When Cs4CdFeF8 in Cmmm is calculated with MS1 (remark: doubtful: it includes the strain energy of another functional's geometry), the energy of mixing from Cs2CdF4 and Cs2FeF4 in the I4/mmm structure is -2.430 meV/atom.